DFT results

With r2SCAN+rVV10, we obtain for initially bare Si0.5Ge0.5(100), with buckled dimers (p(2×2)), after adsorbing 13.1 F per nm² (1.23 nm² cell) (remark: a rebuilt layer, which a real surface needn't reach; one random arrangement of the alloy) a mean net atomic charge (Bader) before modification, surface Si that gains 2 added F neighbors of 0.10 e, a mean Bader charge of surface Si bonded to 2 added F, after modification of 1.73 e, a mean interatomic distance prior to modification along the retained back-bonds to Ge and Si neighbours, for surface Si later bound to 2 newly introduced F of 2.364 Å and a bond distance averaged over the intact back bonds from surface Si carrying 2 added F to its Ge and Si neighbors, after modification of 2.357 Å.
With harmonic transition-state theory on optB88-vdW//rev-vdW-DF2, we obtain for the reaction cyclo[CH2CH2CHCHCH]* → CpH* + H* on Si/Ti-terminated C54-TiSi2(131) (axes a < b < c) (remark: the same calculation in rev-vdW-DF2 missed its lab check on barriers) a log10 of the forward rate constant in s⁻¹ at 200 °C of 8.9, a log10 of the forward rate constant in s⁻¹ at 300 °C of 9.6, a log10 of the forward rate constant in s⁻¹ at 400 °C of 10.2 and a log10(k_rev/s⁻¹) at 300 °C, per site at unit coverages of 9.7.
Calculations on the reaction SiH4(g) + H* → SiH3* + H2(g) (exchange with a surface group; the molecule's Si atom gives one of its own H atoms to the leaving group, and takes the surface's) at a surface Si atom on H-covered Si(111) (1.15 nm² cell) with HSE06-D3(BJ)//r2SCAN+rVV10 (remark: not checked against measurements) yield a pre-reaction adsorption energy, negative when bound of -0.21 eV, an energy of the separated products relative to the separated reactants of -0.30 eV, a reaction energy ΔE, separated reactants → adsorbed products (before desorption) of -0.35 eV and a product desorption energy of 0.05 eV.
With rev-vdW-DF2, we obtain for the elementary step C₂H₄* → 2CH₂* on the Pt(111) surface a stretched C–C distance of the dissociating bond in the transition state of 1.92 Å, an absolute value of the transition-state imaginary frequency, frozen slab of 589 cm-1, a transition-state net Bader charge of the adsorbate of -0.06 e and a zero-point energy contribution to the forward activation barrier of -0.10 eV.